{"formula": "Br atom elimination from SiBrI upon gas-phase electron capture to leave the SiI⁻ anion", "xc": "ωB97M-V//ωB97X-D3(BJ)", "remark": "not checked against measurements", "thermochemical threshold energy at 0 K [eV]": 2.20}
{"formula": "Si0.5Ge0.5(100)-(2×1), with one H on each dimer atom", "case": "O atom (in C4H12HfO4; bonded to C and Hf; O-C 1.40 Å, O-Hf 1.95 Å) of reacted Hf(OMe)4 (inserted into a surface Ge-Si bond), coverage 0.82 per nm²", "xc": "r2SCAN+rVV10", "remark": "one random arrangement of the alloy; other products may be lower", "height above the adsorbate-free surface's top heavy atom [Å]": 3.1}
{"formula": "a-InGaO (In:Ga = 1:5)", "case": "In atom (neighbours O at 2.10, 2.14, 2.16, 2.16, 2.17 and 2.34 Å; nearest metal Ga at 2.95 Å; 4.62 Å from the defect) at an O vacancy (charge +1; the missing O was bonded to 3 Ga; nearest metals Ga at 1.5 Å, Ga at 2.4 Å, Ga at 2.7 Å, Ga at 2.8 Å and Ga at 3.1 Å)", "xc": "LAK on r2SCAN geometries", "remark": "a learned potential made the glass; it may ionize in a larger cell; this form is never the stable one in HSE06", "net s spin on the atom (in its PAW sphere) [electrons]": 0.011, "net p spin on the atom (in its PAW sphere) [electrons]": 0.004, "net d spin on the atom (in its PAW sphere) [electrons]": 0.001}
{"formula": "gas-phase dissociative electron attachment e⁻ + Ga(iPr) → Ga + iPr⁻", "xc": "PBE0-D3(BJ)//ωB97X-D3(BJ)", "remark": "not checked against measurements", "thermochemical threshold energy at 0 K [eV]": 2.54}
{"formula": "interstitial F in amorphous Ga-Zn oxide (Ga:Zn = 1:2)", "case": "charge -1, as a fluoride ion, with F bonded to Zn at 2.03 Å, Zn at 2.04 Å, Zn at 2.20 Å", "xc": "r2SCAN", "remark": "a learned potential made the glass", "highest harmonic wavenumber of the defect's atoms, with the host held [cm-1]": 310, "Bader charge of that F [e]": -0.79}
{"formula": "Si(100)-(2×1) with two H atoms per dimer, one at each end", "case": "Zn atom (in CH3Zn; bonded to C, and to Si of the surface) of reacted ZnMe2 (split into CH3Zn (on Si) and CH3 (on Si)), coverage 0.85 per nm²", "xc": "HSE06 ΔSCF on r2SCAN+rVV10 geometries", "remark": "not checked against measurements; other products may be lower", "core-level Zn 2p3/2 binding-energy shift (relative to Zn bonded to 2 C in gaseous ZnMe2) [eV]": -1.35}
{"formula": "gas-phase reaction [Zn(OtBu)2]2 → 2 Zn(OtBu)2", "xc": "a collision-limit estimate on ωB97M(2)//PBE0-D3(BJ)", "remark": "not checked against measurements", "log10 of an upper bound on the high-pressure rate constant in s⁻¹ (200 °C)": 1.1, "log10 of an upper bound on the high-pressure rate constant in s⁻¹ (300 °C)": 4.6, "log10 of an upper bound on the high-pressure rate constant in s⁻¹ (400 °C)": 7.0}
{"formula": "one Pt atom on free-standing monolayer 1T-PtSe2 with one Pt vacancy", "xc": "rev-vdW-DF2 on r2SCAN+rVV10 geometries", "remark": "the same calculation in r2SCAN+rVV10 missed its lab check; a much deeper state that heals the lattice may be missing; a lower state that displaces an atom of the sheet isn't counted", "binding energy (at its deepest site, against the free atom, positive if bound) [eV]": 5.61, "energy relative to an adatom on the pristine sheet (at its deepest site) [eV]": -2.10}